PBE+D3(BJ) run on ZrPtSe4 (space group P2/m), +2.25% shear strain between [001] and [010] finished: energy relative to the unstrained structure = 0.976 meV/atom, shearing stress = 0.645 GPa
MACE-MPA-0 (machine-learned potential) run on Sr2RuNbO6 (space group I4/m, No. 87), -2% uniaxial strain along [110] finished: energy relative to the unstrained structure = 2.939 meV/atom, uniaxial stress (tension positive) = -3.746 GPa